TaRhNi in P63/mmc was studied in hybrid DFT (HSE06), where its formation energy from the elements equals -0.51 eV atom⁻¹.